Computed values

[HSE06 hybrid DFT] Mn3(PO4)2 (manganese(II) phosphate) (P21/c): theoretical energy band gap = 4.61 eV
[r2SCAN meta-GGA] La2Cu3In5 (Ibam): distance between the nearest copper and indium atoms = 2.55 Å, distance between the nearest lanthanum and indium atoms = 3.27 Å
[r2SCAN meta-GGA] Ba5SrAu4 (C2/m): single-crystal elastic constant C44 = 11.8 GPa, single-crystal elastic constant C55 = 7.6 GPa, single-crystal elastic constant C66 = 8.3 GPa, single-crystal elastic constant C15 = 2.5 GPa, single-crystal elastic constant C25 = -1.6 GPa, single-crystal elastic constant C35 = -0.9 GPa
[r2SCAN+rVV10] Cs2PbNp3S8 (R3m): effective hole mass parallel to the ab plane = 16 m_0